DFT results

When manganese trifluoride [C2/c, No. 15] is calculated with HSE06 hybrid DFT, the net magnetization is 0.0 Bohr magnetons per atom.